Calculated properties

Crystal & Case & Functional & Remark & Result \\
\hline
clean β-Ga$_2$O$_3$(010) & ordered monolayer of the thiol C18H38S (R-SH → RS* + H*, R = octadecyl, H* on a surface anion), packing density 1.46 molecules/nm², 1 per supercell & rev-vdW-DF2 & not checked against measurements; the uncoated surface has a lower, rebuilt form; includes a rearrangement of the surface & reaction energy per molecule (from the uncoated surface and the gas, negative if favourable) -4.16 eV; reaction energy per area (from the uncoated surface and the gas, negative if favourable) -6.1 eV/nm² \\
amorphous indium silicon zinc oxide (In:Si:Zn = 3:1:2 in atomic ratio) with interstitial hydrogen & independent structural model 2 with 145 atoms & HSE06 (relaxed in HSE06) + transition-state theory with r²SCAN prefactors & a learned potential made the glass; the activation energy is too high, to judge by measurements on In-Ga-Zn oxides & log10 of the defect's diffusivity in cm²/s (charge +1, at 100 °C) -19.2; log10 of the defect's diffusivity in cm²/s (charge +1, at 200 °C) -15.5; log10 of the defect's diffusivity in cm²/s (charge +1, at 300 °C) -13.1; log10 of the defect's diffusivity in cm²/s (charge +1, at 400 °C) -11.4 \\
diffusion of the interstitial N along the coincidence interface of NiAl(110) with Ru(0001) & matched at 8:15 surface cells, rotated by 30°, Ru strained by -0.2% and -2.2% & RPBE & the same calculation in r2SCAN missed its lab check; an idealized interface & segregation energy from the same defect in bulk NiAl (negative if bound) -1.01 eV \\
single layer of MoS$_2$ & one impact of a neutral 25 eV F atom, normal incidence, aimed 0.1 Å from the highest Mo atom, path passing 1.77 Å from one top S and 1.80 Å from another, slab at 0 K, depth below the host's highest atom (negative above) & r²SCAN molecular dynamics & one trajectory, not a mean & gain in potential energy (at 108.8 fs) 10.59 eV; gain in potential energy (at 653.6 fs) 8.44 eV \\
Ga-Zn-O in the amorphous phase (Ga:Zn at. ratio 1:1) & O atom (bonded to 3 Ga and 1 Zn at 1.92 to 2.18 Å), defect-free, melt-quenched sample 3 & r²SCAN with semicore states & such values missed their lab check; a learned potential made the glass & quadrupole coupling C_Q of ¹⁷O 2.68 MHz \\
amorphous oxide with a metal composition of In:Ga:Zn = 3:2:1 & O atom (bonded to 2 Ga and 1 Zn at 1.82 to 1.96 Å), defect-free, melt-quenched sample 6 & LAK on r²SCAN geometries & such values missed their lab check; a learned potential made the glass & quadrupole coupling C_Q of ¹⁷O 4.53 MHz \\
HCl-modified Ge(100) (1.6 HCl nm⁻² added to the bare p(2×2) buckled-dimer surface) & recoil ejection of Cl from the surface, outermost Cl atom with 1 Cl-Ge bond to the surface, recoil along the outward surface normal, 1.28 nm² cell, 0 K & r²SCAN molecular dynamics & this method missed its lab check on differences between elements' cohesive energies & threshold recoil energy 3.95 eV; ratio of the threshold recoil energy to the frozen-atom removal energy 1.08 \\
a shorted capacitor of tetragonal (P4mm) KNbO3 (001) between V(001) electrodes & 16 cation planes thick, ending in NbO2 below and KO above, bcc V strained to fit the film, abrupt single-domain model, polarized away from the top interface, reached by spontaneous reversal from the opposite polarity, planes counted from the interface that the polarization points away from & r²SCAN+rVV10 & not checked against measurements; the electrode is strained by up to 5.8% & density of states at the Fermi level in cation plane 7 0.0021 per eV per cation; density of states at the Fermi level in cation plane 8 0.13 per eV per cation; density of states at the Fermi level in cation plane 9 0.0019 per eV per cation; density of states at the Fermi level in cation plane 10 0.12 per eV per cation; density of states at the Fermi level in cation plane 11 0.0019 per eV per cation; density of states at the Fermi level in cation plane 12 0.14 per eV per cation \\